TaBiPb₂O₆ (space group Amm2), sheared by +3.38% between the [001] and [100] axes by DFT-LDA -> reciprocal of the direction-averaged inverse hole effective mass 0.602 m_e, E_strain -0.496 meV atom⁻¹, τ -0.191 GPa
Ga₃Sc₂AlN₆ (space group P3m1), ε_[0001] = -2%, uniaxial by DFT (PBEsol) -> reciprocal of the direction-averaged inverse hole effective mass 0.714 m_e, E_strain 5.659 meV atom⁻¹, tension-positive uniaxial stress -8.984 GPa